Computed values

Within r2SCAN+D4, F2 Rb1 (I4/mmm) is found to have an average DOS within approximately ±0.2 eV of the Fermi level of 1.361 states/eV per atom and a Fermi-surface average of vF of 1.270 10⁵ m/s.

D03 Ta3W (Fm-3m) was studied in r²SCAN, where its resistivity ρ at 300 K equals 10.2 μΩ-cm.

Au5Al (Cmmm) was studied in EAM (force field) (remark: without LO-TO splitting), where its highest-frequency Γ mode without LO–TO splitting equals 210 cm⁻¹.

Within r2SCAN+SOC, O1 S8 W3 (Cmmm) (at 6 GPa) is found to have an average DOS within approximately ±0.4 eV of the Fermi level of 0.475 states/eV per atom.

Within GGA-PBEsol, Fr2Ag3Cl5 (C2/m) (on the lattice of Fr2Na3Cl5) is found to have a lowest optical phonon frequency at Γ (imaginary shown as negative) of -68.62 cm⁻¹.

AgSb3 (P4/mmm) (on the lattice of AgIn3) was studied in HSE, where its calculated electronic band gap equals 0.00 eV.

Within PET-OMAD-S (machine-learned potential), InAl4P3As2 (Imm2) is found to have an atomic volume of 22.3 Å³/atom.

Li2BaP2 (I4/mmm) was studied in r²SCAN, where its me* equals 0.41 m_e.